Calculated properties

Within PBE0, Ti4O7 (P-1) is found to have a Ti spin moment of 0.66 μ_B.

Within revPBE, D88 Ti5Si3 is found to have a Ti spin moment of 0.00 μ_B.